DFT results

With TASK on r2SCAN geometries, we obtain for AlSb (space group F-43m) doped with Be to 1.1×10²¹ cm⁻³ (6.25% substitution of Al) (periodic doping, neutral charge state, lattice vectors held at pristine r2SCAN+rVV10 values, SOC off) (remark: not checked against measurements) a number of valence-band holes per acceptor of 1.

With TASK on r2SCAN geometries, we obtain for InP (space group F-43m) doped with 6.1×10²⁰ cm⁻³ Mn occupying 3.12% of the In sublattice (q = 0 dopants in a periodic supercell, undoped-host r2SCAN+rVV10 lattice parameters, -43m site symmetry, scalar-relativistic) (remark: not checked against measurements; one dopant per cell can't show mixed charge states) a number of valence-band holes per acceptor of 1.

Calculations on GaAlAs2 (P-4m2) with Be on 12.5% of the Al sites (1.4×10²¹ cm⁻³) (ordered alloy, periodic array of neutral dopants, at the undoped r2SCAN lattice, no spin-orbit coupling) with r²SCAN (remark: not checked against measurements) yield a number of valence-band holes per acceptor of 1.

With LAK on r2SCAN geometries, we obtain for InSb (space group F-43m) doped with 2.3×10²⁰ cm⁻³ Be occupying 1.56% of the In sublattice (periodic doping, neutral charge state, lattice vectors held at pristine r2SCAN+rVV10 values, SOC off) (remark: not checked against measurements) a number of valence-band holes per acceptor of 1.

Calculations on Si3Ge in the P-4m2 structure with 6.25% substitution of Ge by Be (7.5×10²⁰ cm⁻³) (ordered alloy phase, periodic dopants in the neutral charge state, undoped r2SCAN lattice vectors, spin-orbit effects omitted) with HSE06 on r2SCAN geometries (remark: not checked against measurements) yield a number of valence-band holes per acceptor of 2 and a theoretical undoped host band gap of 0.908 eV.

With r²SCAN, we obtain for GaSb (space group F-43m) doped with 5.5×10²⁰ cm⁻³ Ca occupying 3.12% of the Ga sublattice (q = 0 dopants in a periodic supercell, undoped-host r2SCAN+rVV10 lattice parameters, 3m site symmetry, scalar-relativistic) (remark: not checked against measurements; another form is close in energy, and other methods may prefer it) a number of valence-band holes per acceptor of 1.

With LAK on r2SCAN geometries, we obtain for AlAs (space group F-43m) doped with 6.8×10²⁰ cm⁻³ Cd occupying 3.12% of the Al sublattice (neutral dopants on a regular lattice, r2SCAN cell of the dopant-free crystal, SOC off) (remark: not checked against measurements) a number of valence-band holes per acceptor of 1.